Calculations on Mg(In)-P(In) in zinc blende InP (q = 0, point group C1) with HSE06 at r2SCAN's lattice (remark: further local modes may be missing) yield a mean P–P distance (defect P to 3 neighbours, 64-site cell, 1 k-point) of 2.326 Å and an average distance between the defect Mg and its 3 neighbouring P atoms in a supercell of 64 lattice sites sampled at a single k-point of 2.526 Å.